Compound, Case, Method, Remark, Result
F at an O vacancy near the interface of SiO2 with Si-strained Si0.75Ge0.25(110), "within non-crystalline SiO2, 0.3 Å from interface no. 1", HISS, one site in one model; not checked against measurements, "passivation energy referenced to molecular F2 (negative = exothermic, EF at mid-gap of Si0.75Ge0.25) -3.60 eV; passivation ΔE (exothermic negative) for reaction with HF giving off 1/2 H2, Fermi level at gap center of Si0.75Ge0.25 -0.56 eV"
O vacancy with added F near the interface of orthorhombic Hf0.5Zr0.5O2(100) on amorphous Al2O3, "within non-crystalline Al2O3, 0.7 Å from interface no. 1", HISS, one site in one model; a lower structure may be missing; not checked against measurements, "ΔEr of passivation by F2 gas (ΔEr < 0 exothermic), EF = midgap of orthorhombic Hf0.5Zr0.5O2 -4.52 eV; passivation reaction energy (negative if exothermic) from HF, releasing 1/2 H2 (Fermi level at mid-gap of orthorhombic Hf0.5Zr0.5O2) -1.48 eV"